Calculated properties

compound	symmetry	system	theory	remark	result
Hf(NMe2)4 adsorbed on hydroxylated monoclinic HfO2(-111), with 2.3 terminal OH and 2.3 bridging OH per nm²	-	adsorbed without dissociation, 0.76/nm²	RPA@PBEsol//r²SCAN+rVV10	not checked against measurements; at best metastable, as a reacted form is lower in r2SCAN+rVV10	ΔE_ads (negative means binding) -2.73 eV
the reaction CHCHO* → C2H2* + O* on Cu(111)	-	-	harmonic transition-state theory on RPBE//rev-vdW-DF2	-	base-10 logarithm of the forward reaction rate constant in s⁻¹ at 200 °C -6.6; base-10 logarithm of the forward reaction rate constant in s⁻¹ at 300 °C -3.3; base-10 logarithm of the forward reaction rate constant in s⁻¹ at 400 °C -0.9; log10 of the site-normalized backward rate constant in s⁻¹ at unit coverages, 300 °C 3.7
TaGa3	I4/mmm	-	r²SCAN + Boltzmann transport with electron-phonon scattering	this method missed its lab check on Hall coefficients for a constant mean free path	initial slope dρ_H/dB of the ordinary Hall resistivity for B ∥ a at 295 K (negative if electron-like) -17.6 ×10⁻¹⁰ m³/C; weak-field ordinary Hall constant at 295 K for a c-axis field (positive if hole-like) 68.0 ×10⁻¹⁰ m³/C; direction-averaged ordinary low-field Hall coefficient RH at 295 K (negative for electrons) 10.9 ×10⁻¹⁰ m³/C; phonon-limited μH at 295 K (from directional averages) 40 cm²/Vs
amorphous indium-zinc oxide (1:1 In:Zn)	-	Zn atom (with a share of the trapped electrons; neighbours O at 1.99, 2.01 and 2.05 Å; nearest metal Zn at 2.64 Å; 1.55 Å from the defect) at an O vacancy (charge 0; the missing O was bonded to 1 In and 3 Zn; nearest metals Zn at 1.5 Å, Zn at 1.7 Å, Zn at 1.7 Å, Zn at 2.7 Å and In at 3.0 Å)	DFT (r2SCAN)	such values missed their lab check; a learned potential made the glass; it may ionize in a larger cell; includes a lasting rearrangement of the glass	⁶⁷Zn quadrupolar coupling constant C_Q 5.2 MHz; electric-field-gradient (EFG) asymmetry η 0.87
Fe adatom on free-standing phosphorene	-	-	rev-vdW-DF2	the same atoms are lower as another defect; such values missed their lab check	transition level ε(0/+) measured from the VBM -0.35 eV; transition level ε(0/+) measured down from the CBM 1.13 eV; defect level ε(+1/0) with respect to the vacuum level -5.50 eV
Si0.5Ge0.5(100)-(2×1), with one Cl on each dimer atom	-	etch step (*Si)2GeCl2 + H(g) → (*Si)GeHCl2 + *Si• (H• breaking the Ge-Si back bond, from the Ge side; once the site has reacted with 1 Cl2), Ge site with initial d(Ge–Cl) = 2.14, 2.24 Å and d(Ge–Si) = 2.37, 2.46 Å, 1.22 nm² supercell	rev-vdW-DF2//r²SCAN+rVV10	not checked against measurements; includes the strain of a crowded layer; one random arrangement of the alloy	energy change from the separated reactants to the product -1.91 eV; lowest reaction energy found among the sites, separated reactants to product -2.08 eV
an extra Ag atom in amorphous SiO2	-	charge +1, mean over cells	DFT (r2SCAN)	a learned potential made the glass	Bader atomic charge of Ag at the TS of the hop 0.77 e; total magnetic moment at the transition state of migration 0 μ_B; distance from Ag to its nearest atom at the transition state of migration 2.38 Å; strain energy of the amorphous host at the migration saddle point 0.44 eV
amorphous indium gallium zinc oxide with an atomic ratio of In:Ga:Zn = 2:3:1	-	metal with a share of the trapped electrons at interstitial H (charge -1; with two electrons trapped on metals)	HSE06 ΔSCF on r²SCAN geometries	not checked against measurements; a learned potential made the glass; without the cell's charged background, about 0.2 eV higher per unit of positive charge; most sites may ionize in a larger cell; some sites include a lasting rearrangement of the glass; most sites are probably less stable than at charge +1	In 3d BE shift vs. the defect-free film's In mean (average of 7 In sites) -0.63 eV; In 3d XPS binding-energy shift from the element's average in the defect-free film (lowest of 7 sites occupied by In) -1.33 eV; In 3d binding energy minus its mean over In atoms in the defect-free film, highest of 7 sites where the atom in question is In -0.38 eV
amorphous Ta2O5 with 4.7 OH per nm²	-	(cyclopentadienyl)trimethoxohafnium adsorbed, 1.27 nm² cell, gas at 10 Pa	transition-state theory on ωB97M-V//r²SCAN+rVV10	not checked against measurements; includes a rearrangement of the surface; one patch of a glass that a learned potential made; the slab has a lower form	common logarithm of the fraction of sites occupied by the intact molecule at equilibrium at 250 °C, disregarding reactions 0.0
IGZO	P2/m, monoclinic	O–Mg complex (O_i–Mg_Zn), Ga and Zn ordered in rows, charge +1, spin 1/2, about Cs symmetry, nucleus: Ga with 5 O at 1.87 to 2.14 Å, 4.49 Å from the atom with the most spin, mean of 2 alike	PBEsol on HSE06 geometries	-	⁶⁹Ga quadrupolar coupling constant CQ -8.97 MHz; ∫(ρ↑ − ρ↓) dV over the atom's Voronoi cell 0.001 electrons
fivefold-coordinated site on the α-AlF3 (01-12) surface	-	reaction AlI2* + F* + SiI4(g) → AlI3* + SiFI3(g) at a top Al atom (originally bonded to 5 F), 1.92 nm² supercell	HSE06-D3(BJ)//r²SCAN+rVV10	not checked against measurements; a state may be metastable	reaction energy of ligand uptake 0.97 eV
third intermediate in the aqueous cleavage of the Zr-O bond of Zr(OH)3-OZr(OH)3 (a cluster model of ZrO2) by two HF	-	3 further explicit waters, etchant at 1 mol/L, its parts already together, a path on which the metal first binds the new group; at this point: with the bond whole and a new group other than water on the metal	B3LYP-D4/C-PCM	-	length of the Zr–O bond to the leaving group 2.502 Å
a-SiO2 surface with OH coverage of 4.1 nm⁻²	-	etch step (*O)3SiF + PF3(g) → (*O)2SiF2 + *OPF2 (PF3 breaking the Si-O back bond), Si center, neighbors before reaction F (1.58 Å), O (1.60 Å), O (1.61 Å) and O (1.63 Å), scission of the 1.63 Å bond, 1.45 nm² cell	transition-state theory on r²SCAN+rVV10	this method missed its lab check on barriers; one patch of a glass that a learned potential made; one site of one small amorphous model; the reference surface relaxed to a lower form; the surface is metastable, as it has a lower form	log10 of the forward rate per vacant site (s⁻¹) from the gas at a reactant partial pressure of 1 Torr and 25 °C -26.6; log10 of the forward rate per vacant site (s⁻¹) from the gas at a reactant partial pressure of 1 Torr and 250 °C -15.0; log10 of the forward rate per vacant site (s⁻¹) from the gas at a reactant partial pressure of 1 Torr and 600 °C -8.6; log₁₀[k(25 °C)/s⁻¹] for reaction from the adsorbed complex -22.6; log₁₀[k(250 °C)/s⁻¹] for reaction from the adsorbed complex -8.3; log₁₀[k(600 °C)/s⁻¹] for reaction from the adsorbed complex -0.6
hydroxylated wurtzite ZnO(0001), with 5.6 bridging OH per nm²	-	reaction O-H* + In(NMe2)3 → O-In(NMe2)2* + HNMe2 (first ligand exchange), 1.08 nm² cell	RPBE//r²SCAN+rVV10	not checked against measurements; the polar slab has an unscreened field	adsorption energy before reaction, E(adsorbed) − E(separated) -0.39 eV; energy of the separated products relative to the separated reactants -1.28 eV; reaction energy from separated reactants to adsorbed products, before desorption -1.12 eV; energy of desorption of the gaseous product -0.15 eV
Si(GeH3)(SiH3)2-H + H2O (aqueous Si-H cleavage, SiGe cluster model)	-	associative reaction in pure water with 3 more waters included explicitly	ωB97M-V/SMD//B3LYP-D4	this method missed its lab check	gas-phase electronic contribution to ΔG‡ at 25 °C 141.3 kJ mol⁻¹; continuum solvation contribution to ΔG‡ at 25 °C -34.8 kJ mol⁻¹; contribution of the zero-point energy change to the free energy of activation at 25 °C -10.6 kJ mol⁻¹; thermal enthalpy term in the activation free energy at 25 °C -1.2 kJ mol⁻¹; contribution of the entropy of activation to ΔG‡ at 25 °C (−TΔS‡) 46.6 kJ mol⁻¹
diamond cubic silicon	-	Ga–Al complex (GaSi–AlSi), charge -1, spin 1/2, about C3v symmetry, nucleus: Si with 4 Si at 2.35 to 2.36 Å, 6.09 Å from the atom with the most spin, mean of 3 alike	hybrid DFT (HSE06)	the isotropic part lacks core polarization	²⁹Si Fermi contact term -14.9 MHz; ²⁹Si anisotropic hyperfine parameter b (with A∥ = a + 2b) -3.35 MHz
gaseous MgI(OH)	-	name: hydroxoiodomagnesium	ωB97X-D3(BJ)	-	Mg-I internuclear distance 2.510 Å; Mg-O internuclear distance 1.754 Å; I–Mg–O angle 180 °
the gas-phase silylation SiCl(CH3)3 + Si2H6 → CH3Si(CH3)2SiH3 + SiH3Cl	-	-	transition-state theory with Eckart tunneling on PBE0-D3(BJ)//ωB97X-D3(BJ)	not checked against measurements	log10(k∞/cm³ molecule⁻¹ s⁻¹) at 100 °C -49.7; log10(k∞/cm³ molecule⁻¹ s⁻¹) at 200 °C -42.4; log10(k∞/cm³ molecule⁻¹ s⁻¹) at 300 °C -37.5; log10(k∞/cm³ molecule⁻¹ s⁻¹) at 400 °C -34.1
platinum	Fm-3m, cubic	substitutional S solute on the Pt site at a coherent (111) twin boundary	PBEsol on r²SCAN geometries	not checked against measurements; a lower structure may be missing	E_seg at the site nearest the fault plane, negative for binding -0.106 eV
the reaction Al(C2H5)3Cl* + Rh(PF3)2* → Al(C2H5)2Cl* + Rh(C2H5)(PF3)2* on Al/Rh-terminated RhAl(110)	-	-	harmonic transition-state theory on r²SCAN+rVV10//rev-vdW-DF2	the same calculation in rev-vdW-DF2 missed its lab check on barriers; only an estimate, as no saddle converged; further bonds break past the saddle	log10 of the forward rate coefficient in s⁻¹ per surface site at 200 °C, for unit coverages of the reactants 0.8; log10 of the forward rate coefficient in s⁻¹ per surface site at 300 °C, for unit coverages of the reactants 2.8; log10 of the forward rate coefficient in s⁻¹ per surface site at 400 °C, for unit coverages of the reactants 4.2; log10 of the site-normalized backward rate constant in s⁻¹ at unit coverages, 300 °C -0.6
amorphous indium gallium zinc oxide with an atomic ratio of In:Ga:Zn = 1:1:4	-	Zn atom (bonded to 4 O; 3.37 Å from the defect) at an O vacancy (charge +2; the missing O was bonded to 1 Ga and 3 Zn; nearest metals Zn at 2.2 Å, Zn at 2.4 Å, Ga at 2.4 Å, Zn at 2.6 Å and Ga at 3.1 Å)	LAK on r²SCAN geometries	such values missed their lab check; a learned potential made the glass	⁶⁷Zn quadrupolar coupling constant C_Q 31.7 MHz
gas-phase reaction WO2I2 + H2 → WO2HI + HI	-	-	ωB97M(2)//PBE0-D3(BJ)	not checked against measurements	HTS − ΣH(separated reactants) at 298 K, one step 152.3 kJ mol⁻¹
amorphous TiO2 with 4.1 OH per nm², carrying the product of O-H* + MoO2Cl2 → O-MoO2Cl* + HCl	-	reaction MoO2Cl* + H2 → MoHOCl(OH)*, 1.46 nm² cell	HSE06-D3(BJ)//r²SCAN+rVV10	not checked against measurements; one patch of a glass that a learned potential made; the precursor's own reaction is doubtful	ΔE‡ (from the adsorbed state) 1.62 eV; transition-state energy relative to the separated reactants 1.56 eV; reaction energy to the adsorbed products, relative to the separated reactants -0.02 eV
delta-Ni2Al3	-	-	PBEsol + Boltzmann transport	the same calculation in r2SCAN missed its lab check	ρa(673 K), phonon-limited 11.5 μΩ cm; electrical resistivity due to phonon scattering at 673 K, current along c 16.3 μΩ cm; orientationally averaged phonon-limited resistivity at 673 K 12.8 μΩ cm